Computed values

Calculations on the (100) surface of Zr4Ag3 (I4/mmm) (6.7 Å film) with HSE06 yield a work function of 3.4 eV.
With HSE06, we obtain for a (11-20) slab of dichromium carbide (Cr2C) (#166) (thickness t = 4.1 Å) a work function of 4.0 eV.